We ran HSE06 on hexagonal TiWC2 (space group P6_3/mmc) and found that its calculated band gap Eg is 0.00 eV.
When P-31m Ta2N (10-10)/Pnnm FeP2 (010) is calculated with r2SCAN+rVV10 (remark: this method failed a lab check: work of separation), the work of separation is 3.50 J/m2.
We ran r2SCAN+rVV10 with HSE06 band edges on Fm-3m AgCl (100) on P-3m1 La2O2S (01-11) and found that its valence-band edge of AgCl above that of La2O2S is 0.257 eV and its conduction-band edge of AgCl above that of La2O2S is -1.47 eV.
When Ibam SiS2 (010) on P-43m Cu3NbS4 (100) is calculated with r2SCAN+rVV10 with HSE06 band edges, the valence-band edge of SiS2 above that of Cu3NbS4 is -1.75 eV and the conduction-band edge of SiS2 above that of Cu3NbS4 is -0.452 eV.
When the interface of InP with Zn0.25Cd0.25Mg0.5Se on InP(110) is calculated with HSE06+SOC (remark: this method failed a lab check: barrier for electrons), the conduction-band edge of Zn0.25Cd0.25Mg0.5Se above that of InP is 0.358 eV.
When the interface of Ga0.375Al0.625N with GaN on Ga0.375Al0.625N(10−10) is calculated with HSE06+SOC, the conduction-band edge of GaN above that of Ga0.375Al0.625N is -0.667 eV, the calculated bandgap of Ga0.375Al0.625N is 4.62 eV and the calculated bandgap of GaN is 3.40 eV.
When P6_3/mmc InSe (0001) contacted by P6_3/mmc NbSe2 (0001) is calculated with r2SCAN+rVV10 with HSE06 band edges (remark: this method failed a lab check: a barrier's change between two metals on one substrate), the φBn is 0.998 eV and the φBp is 0.123 eV.
When F-43m ZnS (100)/P-31m PbSb2O6 (10-12) is calculated with r2SCAN+rVV10, the work of separation is 1.36 J/m2, the closest atomic contact across the interface is 1.91 Å and the interface dipole barrier is -0.318 eV.
When F-43m CuBr(110) on F-43m SiGe(110) is calculated with r2SCAN+rVV10, the work of separation is 1.17 J/m2, the closest atomic contact across the interface is 2.20 Å and the interface dipole barrier is -0.0301 eV.
We ran r2SCAN+rVV10 on Fm-3m LiBr (100)/P4_12_12 MgAs4 (100), fit 2 and found that its work of separation is 0.220 J/m2, its closest atomic contact across the interface is 2.65 Å and its interface dipole barrier is -0.168 eV.
We ran r2SCAN+rVV10 on Fm-3m SrF2 (110)/P4/nmm LaCuOS (102) and found that its work of separation is 0.698 J/m2, its closest atomic contact across the interface is 2.39 Å and its interface dipole barrier is -1.22 eV.
We ran r2SCAN+rVV10 on P6/mmm MgB2 (10-11)/Fm-3m CaO (100) (remark: this method failed a lab check: work of separation) and found that its work of separation is 0.745 J/m2.